crystal & system & method & remark & result \\
\hline
largely disordered PtTl/amorphous Al₂O₃ stack, interfacial oxygen 2 nm⁻² & - & r2SCAN & a learned potential made the glass & work function of the separated electrode 4.495 eV; unrelaxed W_ad 1.582 J/m2 \\
Te substituting for P at the Au(001)/InP(001) interface & incorporated dose: 0.72x10^14 at/cm2 & r2SCAN & the reference site may not be converged; an idealized interface; this method failed its lab check on Si and Ge & segregation energy from bulk InP -0.67 eV \\
bilayer with ZnPS₃ on top of WSe₂ & - & HSE06 with r2SCAN's spin-orbit shift & - & theoretical energy gap of the bottom layer 1.720 eV; theoretical energy gap of the top layer 3.430 eV \\
SnSe(010) [Cmcm]/tetragonal CsN₃(112) & - & r2SCAN+rVV10 & - & ideal work of separation (W_sep) 0.32 J/m2; shortest interfacial contact distance 2.89 angstrom; interface dipole potential 0.73 eV \\
rhombohedral NaHF₂(01-12)/cubic AlP(110) interface & - & r2SCAN+rVV10 with HSE06 band edges & - & VBM of the film relative to the substrate -6.38 eV; CBM of the film relative to the substrate 0.76 eV \\
hexagonal WSe₂(0001)/cubic Na₂S(111) & - & r2SCAN+rVV10 & - & ideal work of separation (W_sep) 0.26 J/m2; shortest interfacial contact distance 3.05 angstrom; interface dipole potential 0.52 eV \\
rock-salt NiO(100)/trigonal Te(10-10) & - & r2SCAN+rVV10 & - & ideal work of separation (W_sep) 0.60 J/m2; shortest interfacial contact distance 2.71 angstrom; interface dipole potential 0.07 eV \\
Fm-3m Au(111) on P-31m BaSb2O6(10-11) & - & r2SCAN+rVV10 & - & shortest interfacial contact distance 2.24 angstrom; interface dipole potential 0.10 eV \\
Ag₃Co/amorphous HfO₂ stack & - & r2SCAN & a learned potential made the glass & work function of the separated electrode 4.194 eV; unrelaxed W_ad 0.627 J/m2 \\
trigonal La₂O₃(01-11)/antiperovskite K₃OI(100) interface & - & r2SCAN+rVV10 with HSE06 band edges & - & VBM of the film relative to the substrate -0.84 eV; CBM of the film relative to the substrate 2.08 eV \\
Ni₅Ga₃ in contact with Si(001) & - & r2SCAN with HSE06 band edges & this method failed its lab check & Φ_Bn 0.48 eV; Φ_Bp 0.64 eV \\
cubic AlAs(110) contacted by cubic LaSn₃(110) & - & r2SCAN+rVV10 with HSE06 band edges & this method failed a lab check: a barrier's change between two metals on one substrate & Φ_Bn 0.92 eV; Φ_Bp 1.06 eV \\